Crystal  System  Method  Remark  Result
amorphous In-Zn oxide (In:Zn = 2:1)  H atom (neighbours In at 1.80 Å (which has 4 O), In at 1.87 Å (5 O); nearest O at 2.81 and 2.88 Å) at an O vacancy holding one H (charge +1; as H on metal; the missing O was bonded to 3 In; nearest metals In at 1.7 Å, In at 2.0 Å, In at 3.3 Å, Zn at 3.5 Å and In at 3.6 Å)  LAK on r²SCAN geometries  such values missed their lab check, which had only other elements; a learned potential made the glass; includes a lasting rearrangement of the glass  quadrupole coupling C_Q of ²H 0.086 MHz; field-gradient asymmetry η 0.11
amorphous 1:3:6 indium-gallium-zinc oxide  O atom (of a hydroxyl; neighbours Zn at 1.98 Å (which has 4 O), Zn at 2.15 Å (5 O), In at 2.33 Å (6 O); H at 0.983 Å; 0.98 Å from the defect) at interstitial H (charge +1; as a hydroxyl; nearest metals Zn at 2.4 Å, Zn at 2.4 Å, Zn at 2.5 Å, In at 2.8 Å and Ga at 2.8 Å)  r²SCAN with a full core hole  such values missed their lab check; a learned potential made the glass; includes a lasting rearrangement of the glass  shift of the onset of the O K-edge absorption (relative to the same atom without the defect) 1.77 eV; shift of the centroid of the O K-edge absorption (relative to the same atom without the defect) 0.90 eV
(0001)-oriented wurtzite ZnO between short-circuited (110)-oriented RuAl electrodes  film thickness 8 cation planes, CsCl-structured RuAl strained in-plane to match the film, atomically sharp interfaces, single-domain state  RPBE on r²SCAN+rVV10 geometries  the same calculation in r2SCAN+rVV10 missed its lab check; the electrode is strained by up to 6.2%; an electrode reconstructed; carriers spilled into the film in r2SCAN+rVV10, so barriers and fields reflect a pinned band edge, not the interface; includes any change in the interface's bonding  change in the electron barrier on polarization switching (pointing away from the electrode minus toward it) -1.09 eV
amorphous In-Ga oxide (In:Ga = 3:1)  In atom (bonded to 6 O; 3.94 Å from the defect) at an O vacancy (charge +2; the missing O was bonded to 3 In and 1 Ga; nearest metals In at 2.1 Å, In at 2.2 Å, In at 2.6 Å, Ga at 2.6 Å and In at 3.6 Å)  HSE06 on r²SCAN geometries  such values missed their lab check, which had only other elements; a learned potential made the glass  quadrupole coupling C_Q of ¹¹⁵In -248 MHz